DFT results

* BaTiGeO₅ [C2/c]: r2SCAN meta-GGA electron effective mass 1.60 electron masses